compound  system  theory  remark  result
reconstructed bare m-HfO2 (001), with O swapped for 2 F at 11.4 nm⁻²  recoil ejection of HfF from the surface, outward-normal kick to the whole HfF group incl. shared ligands, 3 Hf-O, 3 Hf-F and 1 F-Hf bonds to the surface, Hf 1.41 Å below the highest atom, 1.06 nm² cell, 0 K, one trajectory, 22.13 eV recoil, departing fragment = kicked atoms plus ligands that stayed on them, minus any that broke away  r²SCAN molecular dynamics  may be off, as the trajectory didn't conserve energy well  force pulling the departing fragment back (at 12.87 fs) 8.01 eV/Å; force pulling the departing fragment back (at 23.47 fs) 7.50 eV/Å; force pulling the departing fragment back (at 37.64 fs) 6.48 eV/Å; force pulling the departing fragment back (at 53.61 fs) 6.75 eV/Å; force pulling the departing fragment back (at 71.78 fs) 3.57 eV/Å; force pulling the departing fragment back (at 92.08 fs) 1.92 eV/Å
clean Si(100)-p(2×2) buckled-dimer surface after addition of 13.5 Cl atoms per nm²  recoil ejection of SiCl3 from the surface, kick along the outward normal to the group SiCl3 as a whole, which has 1 Si-Si bond to the surface and whose Si lies 1.88 Å below the highest atom, 1.18 nm² cell at 0 K, one trajectory after a recoil of 3.445 eV, the departing fragment being the kicked atoms with any ligands that hung on them, less any that have broken away  r²SCAN molecular dynamics  may be off, as the trajectory didn't conserve energy well  force pulling the departing fragment back (at 23.68 fs) 1.57 eV/Å; force pulling the departing fragment back (at 51.5 fs) 1.69 eV/Å; force pulling the departing fragment back (at 83.3 fs) 1.78 eV/Å; force pulling the departing fragment back (at 131 fs) 1.79 eV/Å; force pulling the departing fragment back (at 270.11 fs) -0.09 eV/Å; force pulling the departing fragment back (at 373.45 fs) -0.32 eV/Å